First-principles data

The recoil ejection of AlF from the surface of AlN(0001) surface with F at three-quarter coverage with respect to the top Al layer (Al at z$_{top}$ − 1.69 Å (z$_{top}$ = highest atom), AlF kicked as one unit along the outward normal with its shared ligands, bonded to the surface via 3 Al-N, 1 Al-F and 1 F-Al, A = 1.00 nm², T = 0 K, 13.12 eV recoil, single trajectory, fragment = kicked atoms + ligands that went with them − any that came off) was studied in r2SCAN molecular dynamics, where its kinetic energy of the departing fragment along the normal (at 114.04 fs) equals 1.16 eV and its kinetic energy of the departing fragment along the normal (at 145.39 fs) equals 0.30 eV.

Within HSE06 on r2SCAN geometries, an O atom (bonded to 2 In, 1 Ga and 1 Zn; 3.85 Å from the defect) at an O vacancy holding one H (charge +1; as H on metal; the missing O was bonded to 3 In and 1 Zn; nearest metals In at 2.0 Å, Zn at 2.0 Å, In at 2.3 Å, In at 2.4 Å and Ga at 3.2 Å) in a-InGaZnO (In:Ga:Zn = 2:1:1) (remark: such values missed their lab check; a learned potential made the glass) is found to have a quadrupole coupling C_Q of ¹⁷O of -2.88 MHz.

Mn on Ge's site in α-quartz GeO2 (space group P3121) was studied in HSE06, where its distance from the Mn atom to its nearest neighbour, O (charge +1) equals 1.67 Å, its displacement of the Mn atom from the lattice site (charge +1) equals 0.04 Å, its distance from the Mn atom to its nearest neighbour, O (charge 0) equals 1.75 Å, its displacement of the Mn atom from the lattice site (charge 0) equals 0.08 Å, its distance from the Mn atom to its nearest neighbour, O (charge -1) equals 1.82 Å and its displacement of the Mn atom from the lattice site (charge -1) equals 0.19 Å.

Within optB88-vdW on rev-vdW-DF2 geometries, an ordered monolayer of the sulfonic acid C18H38O3S (R-SO3H → RSO3* + ½ H2, R = octadecyl) on bare (100)-oriented TiN surface (molecules packed at 3.2 per nm², 2 to a cell) (remark: not checked against measurements) is found to have a reaction energy per molecule (from the uncoated surface and the gas, negative if favourable) of -4.86 eV.

Within r2SCAN+rVV10//rev-vdW-DF2, the reaction COOH* → CO2* + H* on Ru(10-15) precovered with 8.9 CO per nm² (1.35 nm² cell) (remark: the same calculation in rev-vdW-DF2 missed its lab check on clean surfaces' barriers; the layer rearranges into a higher form than its reference, and a lower one may exist; the search may have missed a lower arrangement of the layer) is found to have an activation barrier from the adsorbed reactant of 0.88 eV, a reverse activation barrier from the separately adsorbed products of 1.11 eV and an energy of the transition state less that on the clean surface, both relative to the gas of 0.62 eV.

An O atom (bonded to 3 In; 2.77 Å from the defect) at an O vacancy (charge +2; the missing O was bonded to 2 In, 1 Ga and 1 Zn; nearest metals In at 2.5 Å, Zn at 2.5 Å, In at 2.6 Å, Ga at 3.1 Å and Ga at 3.1 Å) in a-InGaZnO (In:Ga:Zn = 3:2:1) was studied in LAK on r2SCAN geometries (remark: such values missed their lab check; a learned potential made the glass), where its quadrupole coupling C_Q of ¹⁷O equals 4.97 MHz.

An O atom (bonded to H and C, and to Si of the surface; donating an H bond to N) of intact adsorbed EtOH on a-Si$_3$N$_4$ with 4.3 F/nm² and 4.3 NH/nm² (0.86 nm⁻² coverage) was studied in HSE06 ΔSCF on r2SCAN+rVV10 geometries (remark: not checked against measurements; one small patch, and a learned potential made the glass; the surface is metastable, as it has a lower form), where its core-level O 1s binding-energy shift (relative to O bonded to H and C in gaseous EtOH) equals -0.04 eV.

Within r2SCAN+rVV10//rev-vdW-DF2, CH$_3$CH$_2$OH* dissociation to CH$_3$CH$_2$O* + H* on (CH$_3$)$_3$CN/Mo(110) with 2.9 (CH$_3$)$_3$CN species/nm² (in-plane cell area 1.75 nm²) (remark: the same calculation in rev-vdW-DF2 missed its lab check on clean surfaces' barriers; any barrier to entering the layer is left out) is found to have an energy of the transition state relative to the gas-phase reactant of -0.35 eV.

the Σ7 (321)[-111] symmetric tilt grain boundary in bcc W (laterally clamped tension normal to the boundary at 0 K, bicrystal with 60 sites, least width 5.5 Å, boundary spacing 13 Å, 520 eV energy cutoff, clean bicrystal length as gauge length, tension counted positive) was studied in PBEsol (remark: not fully relaxed), where its normal stress (at 15% strain) equals 16.8 GPa and its normal stress (at 18% strain) equals 18.4 GPa.

Within harmonic transition-state theory on RPBE//rev-vdW-DF2, the elementary step N(CH$_3$)$_2$* → CH$_3$NCH$_2$* + H* on the Al-terminated (110) surface of Al$_3$Ta at a preadsorbed Al coverage of 17.2 nm⁻² (in-plane cell area 1.4 nm²) (remark: the barrier may be too high, as the path starts above the reactants' lowest state; the saddle has no imaginary mode on a rigid slab) is found to have a log10 of the forward rate constant in s⁻¹ (200 °C) of -2.0, a log10 of the forward rate constant in s⁻¹ (300 °C) of 0.8 and a log10 of the forward rate constant in s⁻¹ (400 °C) of 2.8.

$\mathrm{O_{As}}$–$\mathrm{H_{i}}$ in zinc-blende GaAs (space group F-43m, No. 216) (charge 0, C3v symmetry, local vibrational mode: the highest of 4, mainly a stretch of Ga-H) was studied in r2SCAN (remark: the cell may be too small), where its isotope shift of the harmonic wavenumber (D in place of the defect's H) equals -603.1 cm-1 and its harmonic H/D wavenumber ratio (D in place of the defect's H) equals 1.406.

Within B3LYP-D4/C-PCM, the second transition state in the aqueous cleavage of the Ti-N bond of TiF3-NH2 (a cluster model of the oxidised surface of a nitride of Ti) by HO2⁻ (keeping its O-O bond) (3 further explicit waters, etchant at 1 mol/L, a path on which the metal first binds the new group; at this point: Ti-N breaks) is found to have a Ti-N distance (bond to the leaving group) of 2.569 Å and a magnitude of the imaginary frequency of 66 cm-1.

The band of the bend of CH bonded to two C and Ru (the 6th highest in wavenumber of 6 such; 5 modes per cell) at the reacting site after the step O-H* + RuCp2 → O-Ru(C5H5)* + CpH on hydroxylated monoclinic HfO2(-111), with 2.3 terminal OH and 2.3 bridging OH per nm² (1.3 nm² cell) was studied in PBEsol (remark: not checked against measurements; the product may have lower forms; rough, from few k-points), where its infrared intensity (per cell, summed over both in-plane directions) equals 64 km/mol.

Within HSE06, an As vacancy near the interface of pseudomorphic In0.5Al0.5As on In0.5Ga0.5As(001) (3.7 Å into the In0.5Ga0.5As from interface 1, at a site bonded to 2 Ga + 2 In) (remark: one site in one model; one charge is only metastable; this method missed its lab check; includes rebonding) is found to have a mass-weighted displacement ΔQ between the charge states (+3/+1) of 18.1 amu^½ Å.

Within HSE06, Ta on Al's site in alpha-Al2O3 (space group R-3c) (charge 0, spin 1, about C3 symmetry, nucleus: O with 4 Al at 1.86 to 2.00 Å, 3.22 Å from the atom with the most spin, mean of 3 alike) is found to have an isotropic ¹⁷O hyperfine coupling a of -1.24 MHz, an axial ¹⁷O hyperfine coupling b (A∥ = a + 2b) of -0.54 MHz, a quadrupole coupling eQVzz/h of ¹⁷O of 2.32 MHz, a field-gradient asymmetry η of 0.46, a net spin on the atom (in its Voronoi cell) of 0.011 electrons and a net p spin on the atom (in its PAW sphere) of 0.003 electrons.

The ligand transfer F* + Al(CH3)3 → CH3* + AlF(CH3)2, which hands CH3 to the added Zn atom (originally bonded to 5 F) on ZnF2(110) with one added ZnF2 unit (1.65 nm² cell) was studied in RPBE//r2SCAN+rVV10 (remark: not checked against measurements; a surface atom is also pulled from its site), where its reaction energy (from the separated reactants to the separated products) equals -1.51 eV, its reaction energy (from the separated reactants to the adsorbed products, before desorption) equals -2.08 eV and its desorption energy of the gaseous product equals 0.57 eV.

Within optB88-vdW//rev-vdW-DF2, the reaction Cu(hfac)2* → Cu(CF3C(O)CC(CF3)O)(hfac)* + H* on Al-terminated θ-CuAl2(001) precovered with 10.9 H per nm² (1.83 nm² cell, hfac: hexafluoroacetylacetonate) (remark: the same calculation in rev-vdW-DF2 missed its lab check on clean surfaces' barriers; the surface itself rearranges; the layer rearranges into a higher form than its reference, and a lower one may exist; it may split as it lands; the barrier may be too high, as the path starts above the reactants' lowest state; a lower path, on which other bonds change too, may exist; further bonds break past the saddle) is found to have an activation barrier from the adsorbed reactant of 3.67 eV.

Within PBEsol on r2SCAN geometries, the $\mathrm{Hf_{Al}}$ defect in tetragonal Ru$_2$Al$_3$ (space group I4/mmm, No. 139) (most favorable crystallographically distinct site, rich conditions limited only by the pure elements or spontaneous vacancies, no other intermetallics or compounds included) (remark: not checked against measurements) is found to have a solution energy (Ru-rich, Hf from bulk Hf) of -1.47 eV and a solution energy (Al-rich, Hf from bulk Hf) of -0.36 eV.

Within transition-state theory on PBEsol with r2SCAN+rVV10's prefactor, an isolated Mo adatom on Al(111) with 25% Ga in the top layer (remark: not checked against measurements; the adatom is metastable, as it's lower once it enters or rearranges the surface; functionals disagree on its spin; the added element's arrangement is assumed; the prefactor is assumed, and may be tenfold off; only a scale, as the barrier is under 3 kT) is found to have a rate per path of exchange with a surface atom (25 °C) of 1.2e+12 s⁻¹, a rate per path of exchange with a surface atom (100 °C) of 1.5e+12 s⁻¹, a rate per path of exchange with a surface atom (250 °C) of 2e+12 s⁻¹ and a rate per path of exchange with a surface atom (400 °C) of 2.4e+12 s⁻¹.

Within HSE06-D3(BJ)//r2SCAN+rVV10 with a ωB97M-V cluster correction, the etch step F2(g) → F (on the site's neighbour Si) + F (on the site's own Si), with the surface's Si-Si parted (the first reaction of F2 near the Si-Si back bond of (*Si)(*SiF)2SiF) on F-covered Si(110) with one adatom bound to each topmost Si (simulation cell of 1.25 nm²) (remark: r2SCAN+rVV10 missed its lab check on barriers; another bond may react more easily) is found to have an activation barrier (from the adsorbed state) of 0.40 eV, a transition-state energy (relative to the separated reactants) of 0.32 eV, a reverse barrier of 7.40 eV and an overall barrier (largest rise from any state to a later one) of 0.40 eV.

A surface Cu atom (bonded to 9 Cu, and to Si of the adsorbate; level with the adsorbate-free surface's top heavy atom; Cu-Cu 2.49 to 2.54 Å, Cu-adsorbate Si 2.83 Å) beside intact adsorbed SiF2 on bare Cu(111) slab (1.14 nm⁻² coverage) was studied in r2SCAN on r2SCAN+rVV10 geometries, where its Bader charge of Cu (ground state) equals 0.03 e and its Bader charge of Cu (with the core hole, counting its charge) equals 0.52 e.

Within DD-RSH-CAM, the $\mathrm{Ce_{Hf}}$ defect in tetragonal HfSiO$_4$ (space group I4$_1$/amd, No. 141) (remark: not checked against measurements) is found to have an emission width at 300 K (hole capture at charge -1) of 0.76 eV.

$\mathrm{Mg_{Si}}$–$\mathrm{H_{i}}$ in 4H-SiC (quasi-cubic Si site, spin moment 1 μB in charge state 0 and 0 μB in charge state -1) was studied in HISS (remark: this method missed its lab check), where its transition level above valence band (0/-1) equals 0.88 eV and its transition level below conduction band (0/-1) equals 2.80 eV.

Within PBEsol, ZrO$_2$ in the tetragonal P42/nmc phase with 12.5% lanthanum and 6.25% molybdenum substitution on the cation sublattice (zero stress, one Zr$_{26}$La$_4$Mo$_2$O$_{64}$ special quasirandom structure (SQS)) (remark: not checked against measurements; the tetragonal cell is distorted, and is tetragonal only on average) is found to have a shortest edge of the pseudocubic cell of 5.142 Å, a middle edge of the pseudocubic cell of 5.157 Å and a longest edge of the pseudocubic cell of 5.274 Å.